{"formula": "monoclinic Ba3Mo2O8", "sg": "C2, No. 5", "xc": "r²SCAN+U", "remark": "Some of its fitted couplings may be false, so none of these values can be relied on", "mean local plus induced spin moment per Mo atom [Bohr magnetons]": 1}